Computed values

Crystal; Symmetry; Method; Real permittivity ε′ at 633 nm; Im(ε) at 633 nm
LaNi2Ge; R-3m; DFT-r2SCAN; -5.2; 14
La2Ni4CuSn3; P-4m2; DFT-r2SCAN; -3.3; 13
Ba2Ag4GaSn3; P-4m2; DFT-r2SCAN; -6.6; 9.9
LaPtAl2Ge; I4mm; DFT-r2SCAN; 4.7; 23
ThIn3; Pm-3m; DFT-r2SCAN; -11; 23
ScCo4Ge6; I-42m; DFT-r2SCAN; 17; 19
MgCu5Ga2; P4/mmm; DFT-r2SCAN; -2.2; 4.4
TiPd6Pt; P4/mmm; DFT-r2SCAN; -14; 34
LaY5Au4; P4/mmm; DFT-r2SCAN; -6.7; 11
ordered Sc2Ge0.5Si0.5C; P-6m2; DFT-r2SCAN; -2.5; 17
LaAu10Bi; Pmmm; DFT-r2SCAN; -6.4; 15
SrMgZnAl2; Imm2; DFT-r2SCAN; -0.27; 29